Simulation summary

| Crystal | Case | Functional | Remark | Result |
|---|---|---|---|---|
| amorphous In-Ga-Zn oxide (In:Ga:Zn = 2:1:1) | H atom (of a hydroxyl; nearest O at 0.978 and 2.18 Å; its O has Zn at 2.06 Å (which has 4 O), In at 2.23 Å (5 O), In at 2.42 Å (6 O)) at interstitial H (charge +1; as a hydroxyl; nearest metals Zn at 2.5 Å, In at 2.7 Å, In at 2.8 Å, In at 3.2 Å and In at 3.2 Å) | LAK on r2SCAN geometries | such values missed their lab check, which had only other elements; a learned potential made the glass | ²H NMR quadrupolar coupling parameter C_Q 0.259 MHz; asymmetry ηQ of the quadrupole coupling tensor 0.04 |
| amorphous indium gallium zinc oxide with an atomic ratio of In:Ga:Zn = 5:1:6 | O atom (bonded to 2 In and 1 Ga; to 1 In, 1 Ga and 2 Zn without the defect; 3.30 Å from the defect) at an O vacancy (charge 0; the missing O was bonded to 1 In, 1 Ga and 2 Zn; nearest metals Ga at 1.5 Å, In at 2.0 Å, Zn at 2.1 Å, Zn at 2.8 Å and Zn at 2.9 Å) | LAK on r2SCAN geometries | such values missed their lab check; a learned potential made the glass | oxygen-17 quadrupolar coupling C_Q 5.51 MHz |